First-principles data

Cu2Sn intermetallic (P-3m1, trigonal), lattice fixed to that of Cu2Al by hybrid DFT (HSE06) => DOS within ~0.2 eV of EF 0.245 states/eV per atom
hafnium vanadium carbide Hf2VC (P6_3/mmc, hexagonal) by PBEsol+SOC => DOS within ~0.2 eV of EF 0.980 states/eV per atom, highest spin magnetic moment among all atomic sites 1.086 μ_B, maximum absolute m_orb over all atomic sites 0.052 μ_B
Y2RhGa3 intermetallic (Cm, monoclinic) by DFT (LDA) => DOS within ~0.2 eV of EF 0.591 states/eV per atom
lanthanum iridium phosphide LaIrP (I4_1md, tetragonal) by optB88-vdW => DOS within ~0.2 eV of EF 0.615 states/eV per atom
VTa3CN3 (P3m1, trigonal), lattice fixed to that of VW3CN3 by vdW-DF2 => DOS within ~0.2 eV of EF 0.434 states/eV per atom
Al3BAs3Sb (P3m1), on the lattice of Al3BP3Sb by BLYP => DOS within ~0.2 eV of EF 0.064 states/eV per atom
MnPt2 (Immm) by DFT (LDA) (remark: not the ground state) => DOS within ~0.2 eV of EF 1.237 states/eV per atom, mean Fermi speed 3.295 10⁵ m/s, spin polarization P close to the Fermi level 46.17 %, highest spin magnetic moment among all atomic sites 3.289 μ_B
InGa2AsSb2 (P3m1), -4.5% biaxial strain in the (10-10) plane, other dimensions held by HISS => DOS within ~0.2 eV of EF 0.022 states/eV per atom, E(ε) − E(0) 57.45 meV atom⁻¹, average in-plane stress (tensile positive) -7.949 GPa
Zr2Co intermetallic (I4/mmm, tetragonal) by r²SCAN+SOC => DOS within ~0.2 eV of EF 0.739 states/eV per atom, highest spin magnetic moment among all atomic sites 1.578 μ_B, maximum absolute m_orb over all atomic sites 0.050 μ_B
NiCu4 intermetallic (I4/m, tetragonal), +1.2% biaxial strain parallel to (001) by DFT (LDA) => DOS within ~0.2 eV of EF 0.429 states/eV per atom
Bi2Pd intermetallic (Fm-3m, cubic) by optB88-vdW => DOS within ~0.2 eV of EF 0.375 states/eV per atom, mean Fermi speed 8.282 10⁵ m/s
CoPd5 intermetallic (Cmmm, orthorhombic) by DFT (r2SCAN) => DOS within ~0.2 eV of EF 0.972 states/eV per atom, spin polarization P close to the Fermi level -45.95 %, highest spin magnetic moment among all atomic sites 2.369 μ_B
ScCu5 intermetallic (F-43m, cubic) by DFT (LDA) => DOS within ~0.2 eV of EF 0.570 states/eV per atom
WIr2Ni (P4/mmm) by SOGGA => DOS within ~0.2 eV of EF 0.978 states/eV per atom, mean Fermi speed 2.895 10⁵ m/s
aluminum hafnium nitride Al2HfN2 (R-3m, rhombohedral), lattice fixed to that of Sc2HfN2 by rVV10 => DOS within ~0.2 eV of EF 0.299 states/eV per atom
chromium hafnium tungsten nitride CrHfWN3 (P3m1, trigonal), lattice fixed to that of CrTiWN3 by optB88-vdW => DOS within ~0.2 eV of EF 0.449 states/eV per atom